We ran r²SCAN+rVV10 on C10H5FO3 in P-1 and found that its average QTAIM charge of C is 0.36 e, its average QTAIM charge of H is 0.13 e, its average QTAIM charge of O is -1.18 e and its average QTAIM charge of F is -0.69 e. When LaNi9Si3 in C2/m is calculated with DFT-r2SCAN, the average QTAIM charge of La is 1.45 e, the average QTAIM charge of Ni is -0.23 e and the average QTAIM charge of Si is 0.19 e. We ran DFT-r2SCAN on NiZn2Al6 in P-62m and found that its average QTAIM charge of Ni is -3.70 e, its average QTAIM charge of Zn is -1.66 e and its average QTAIM charge of Al is 1.17 e. When Pd2ZnIn in P4/mmm is calculated with DFT-r2SCAN, the average QTAIM charge of Pd is -0.56 e, the average QTAIM charge of Zn is 0.44 e and the average QTAIM charge of In is 0.67 e.